When gaseous Cu(P(CH3)3)Cp is calculated with PBE0-D3(BJ), the total dipole moment is 5.13 D, the E_HOMO is -5.38 eV, the calculated HOMO–LUMO energy gap is 5.00 eV, the ZPE is 518.9 kJ/mol and the standard entropy S° at 298 K is 452 J/(mol K). We ran r2SCAN+rVV10 on the reaction O-TaCl4* + AlMe3 → O-TaMeCl3* + AlMe2Cl (ligand swap with a co-reactant; following O-H* + TaCl5 → O-TaCl4* + HCl; the grafted Ta is bonded to one O and one OH of the surface) on α-cristobalite SiO₂(101) with single silanols (one OH per surface Si) at 4.9 per nm² (A = 1.63 nm² per surface cell) (remark: not checked against measurements) and found that its ΔE‡ (from the adsorbed state) is 0.26 eV, its E_TS − E(separated reactants) is -0.76 eV, its reverse barrier from the adsorbed products is 0.77 eV and its effective energy barrier including the desorption step (largest climb from any state to any later state) is 1.41 eV. We ran ωB97X-D3(BJ) on the product complex of the gas-phase silylation Ru(Me-amd)2(CO)2 + Si2H6 → Ru(Me-amd)(SiH3)(CO)2 + SiH3N(C(CH3)(NCH3))(CH3) (singlet; Me-amd: N,N'-dimethylacetamidinate) and found that its Ru–N separation for the bond that undergoes scission in the reaction is 2.44 Å, its MBO of the Ru–N bond that breaks in the reaction is 0.19, its length of the Si-Si bond cleaved in the reaction is 5.59 Å, its bond order (Mayer) of the cleaving Si–Si bond is 0.00, its separation of the ruthenium and silicon atoms between which the reaction forms a bond is 2.33 Å and its MBO of the Ru–Si bond that forms in the reaction is 0.99. We ran r2SCAN+rVV10 on one Cu atom on suspended single-layer 1H-MoS₂ with one O substituting for S on the upper side (landing site for approach from below) (remark: this method missed its lab check) and found that its height above the mid-plane of the sheet is -2.75 Å. When the reaction WBr₄(g) + e⁻ → WBr₃(g) + Br⁻(g) is calculated with CCSD(T)//ωB97X-D3(BJ) (remark: not checked against measurements), the E_th (thermochemical, 0 K) is -0.07 eV. When one NH3 molecule in hydrogenated amorphous silicon, with 10% H (modelled as H12Si108) is calculated with PBE0-D3(BJ) on r2SCAN+rVV10 geometries (remark: not checked against measurements; a learned potential made the glass; in some cells counted from a lower form of the glass), the incorporation energy at the lowest-energy site (relative to the isolated gas species, negative if bound, median of 5 supercells) is -1.34 eV. When the reaction Ru(EtCp)2 → C14H17Ru* + H* (by C-H scission; Ru(EtCp)2 = bis(ethylcyclopentadienyl)ruthenium) at a full inhibitor layer of acetic acid (bound by AcOH → C2H3O2* + ½ H2; 7.6 per nm²) on bare ruthenium(0001) (1.57 nm² supercell, gas pressure 10 Pa) is calculated with transition-state theory on r2SCAN+rVV10 (remark: not checked against measurements; from a constrained structure, not a true saddle; the inhibitors move aside, over an unknown barrier; with estimated vibrations), the Arrhenius activation energy referenced to the adsorbed state at 250 °C is 3.25 eV, the log10(A / s⁻¹) for the reaction from the adsorbed state at 250 °C is 12.8, the log10 of the first-order rate constant for reaction of the adsorbed species, in s⁻¹, at 250 °C is -18.5 and the log10 of the reaction probability per impingement at T = 250 °C is -32.8. We ran transition-state theory on rev-vdW-DF2//r2SCAN+rVV10 on hexamethyldisilazane adsorbed on bare tungsten(110) (A = 1.13 nm² per cell) (remark: this method missed its lab check on desorption) and found that its Arrhenius E_des for intact molecular desorption at 250 °C is 0.72 eV, its decadic logarithm of the molecular desorption rate constant in s⁻¹ at 150 °C is 10.9 and its decadic logarithm of the molecular desorption rate constant in s⁻¹ at 250 °C is 12.6. When the reaction MoO2Cl2 → MoO2Cl* + Cl* at a full inhibitor layer of pyridine (bound by pyridine → C5H4N* + ½ H2; 4.5 per nm²), less one molecule per cell, on clean TiN(100) (A = 1.78 nm² per cell) is calculated with r2SCAN+rVV10 (remark: not checked against measurements; from a constrained structure, not a true saddle), the energy of the transition state with respect to the separated reactants is -1.80 eV and the transition-state energy difference between the inhibited and uninhibited surfaces (inhibited − uninhibited, each at its best site) is 2.15 eV. When the etch step *Hf + *OH + HF(g) + H2O(g) → *Hf-F + H2O(g) + H2O(g) (HF turning OH into H2O, with H2O as the proton's relay) on hydroxylated monoclinic HfO2(-111), with 2.3 terminal OH, 2.3 bridging OH and 2.3 H2O per nm² (1.31 nm² cell) is calculated with rev-vdW-DF2//r2SCAN+rVV10 (remark: not checked against measurements; a better way to the gas may need less), the desorption energy of the two gaseous products together is 1.71 eV. We ran PBEsol on BaTiO₃ perovskite ((001) film, biaxial ε_∥ = +3%, SG Amm2, pc axes a ≤ b) (remark: the same calculation in r2SCAN+rVV10 missed its lab check; the cell is polar, so this may be a frozen ferroelectric's response; r2SCAN+rVV10 missed a lab check of how strain shifts anatase's soft mode) and found that its soft phonon frequency for polarization along a is 143 cm-1, its polar soft-mode frequency ω_SM along b is 143 cm-1, its soft-mode frequency along the c axis is 158 cm-1, its fractional soft-mode contribution to ε_ion along a is 0.28, its fraction of the b-axis ionic permittivity due to the soft mode is 0.28 and its proportion of the ionic dielectric response along c arising from the soft phonon is 0.14. When La in place of Hf paired with a vacancy of O at the head-to-tail 90° domain wall on (011) in polar orthorhombic (Pca21) HfO2 (a twin that exchanges b and c, by the operation (a,c,b), charge +1, defect at (0.5, 0, 0.5) and (0.25, -0.25, 0.75) of the non-polar parent's cell, 3-fold O site, one defect per 74 Å² of wall, wall moving with oxygen staying in its cation tetrahedron) is calculated with PBEsol on r2SCAN+rVV10 geometries (remark: not checked against measurements), the barrier to domain-wall motion in the defect-free reference, same wall area is 0.079 eV. We ran r2SCAN with half a core hole on an O atom (neighbours Ga at 1.87 Å (which has 4 O), Zn at 1.94 Å (5 O), Zn at 2.07 Å (4 O)) in amorphous-phase InGaZnO₄ (undefected host, quenched structure no. 5, broadening width 1 eV, energies corrected to reproduce the experimental peak in ZnO) (remark: not checked against measurements; a learned potential made the glass) and found that its O K-edge XAS peak cross-section (1st of 3 peaks) is 1.37 Mb, its O K-edge absorption cross section at the 2nd of 3 peaks is 0.63 Mb and its σ_abs at the 3rd of 3 O K-edge peaks is 0.66 Mb. We ran transition-state theory on rev-vdW-DF2//r2SCAN+rVV10 (no better than guessing on published processes) on the initial uptake of (tert-butylimido)tris(dimethylamido)tantalum with no inhibitor on clean W(110) vs. a-Si₃N₄, σ(NH₂) = 4.3 nm⁻², σ(NH) = 4.3 nm⁻² (precursor pressure of 10 Pa) (remark: this method missed its lab check on sticking probabilities; first steps on ideal surfaces, not a film's selectivity; one patch of a glass that a learned potential made; the slab has a lower form; this approach missed its lab check on selectivity; uptake on W(110) may be too high) and found that its orders of magnitude by which uptake on W(110) is faster than on Si₃N₄ at 150 °C is 3.4, its orders of magnitude by which uptake on W(110) is faster than on Si₃N₄ at 250 °C is 4.3 and its orders of magnitude by which uptake on W(110) is faster than on Si₃N₄ at 350 °C is 4.9. We ran harmonic transition-state theory on r2SCAN+rVV10//rev-vdW-DF2 on the reaction CH* → C* + H* on Si-terminated ZrSi2(021) (axes c < a < b) (remark: the same calculation in rev-vdW-DF2 missed its lab check on barriers) and found that its log10(k_1/s⁻¹), forward step, T = 200 °C is -4.1, its log10(k_1/s⁻¹), forward step, T = 300 °C is -1.1, its log10(k_1/s⁻¹), forward step, T = 400 °C is 1.0 and its log10 of the reverse reaction rate per site in s⁻¹ at unit coverages and 300 °C is -1.2. We ran PBE0-D3(BJ) on the gas-phase reaction TiCpH(OMe)2 → TiCp(OMe) + MeOH (remark: not checked against measurements; the saddle lies below the separated products; the products need a change of spin) and found that its single-step barrier height in enthalpy at 298 K is 214.6 kJ/mol and its entropy change from reactants to transition state at 298 K and 1 bar, one step is 17 J/(mol K). When intact adsorbed Zr(NEtMe)4 on hydroxylated α-Al₂O₃(0001) surface with 15.3 bridging OH groups per nm² (adsorbate coverage of 0.73 per nm²) is calculated with r2SCAN on r2SCAN+rVV10 geometries, the vacuum level with the adsorbate relative to that of the adsorbate-free surface is 0.22 eV. When the reaction COH* → OH* + C* on Rh(111) is calculated with optB88-vdW//rev-vdW-DF2 (remark: the same calculation in rev-vdW-DF2 missed its lab check), the activation energy from the adsorbed reactant is 1.69 eV. When the γ-line for a rigid shift of 1/6[11-2] on the (111) plane of SiC (carborundum) [F-43m, #216] (slip between the narrowly spaced planes (glide set), 2×10²⁰ valence-band holes per cubic centimetre) is calculated with r2SCAN, the magnitude of the slip displacement vector is 1.778 Å. When adsorbed CH₂CO on Co(0001) is calculated with r2SCAN+rVV10//rev-vdW-DF2 (remark: the same calculation in rev-vdW-DF2 missed its lab check), the E_ads (negative if bound) is -1.46 eV and the E_f [CH₄(g)/H₂O(g)/H₂(g) reference] is 2.83 eV. We ran PBE0-D3(BJ) on the gas-phase reaction Zr(NMe2)3(OSiH3) → Zr(NMe2)3 + OSiH3 (remark: not checked against measurements) and found that its BDE_298 is 545.0 kJ/mol and its reaction entropy at a temperature of 298 K and a pressure of 1 bar is 161 J/(mol K). When Cu (copper) is calculated with r2SCAN + SOC (remark: not checked against measurements), the ρ₀λ figure of merit in the constant-mean-free-path approximation is 6.58 ×10⁻¹⁶ Ω m². We ran LAK on r2SCAN geometries on an O atom (bonded to 1 In, 1 Ga and 1 Zn at 1.89 to 2.10 Å) (the higher in coupling of 2 such) in amorphous oxide with a metal composition of In:Ga:Zn = 3:1:2 (defect-free, melt-quenched sample 5) (remark: such values missed their lab check; a learned potential made the glass) and found that its oxygen-17 quadrupolar coupling C_Q is 4.44 MHz. When the Ti_Si-Hᵢ associate in beta-trisilicon tetranitride (charge -1, Cs symmetry, local vibrational mode: the 7th highest of 8, mostly of atoms other than the defect's H, in a phonon gap) is calculated with r2SCAN, the squared amplitude of the normalised mass-weighted eigenvector on a Si atom 1.78 Å from the defect H, smaller of 2 such values is 0.04 and the kinetic energy fraction of the mode localized on a Ti neighbor at 1.73 Å from the defect H is 0.03.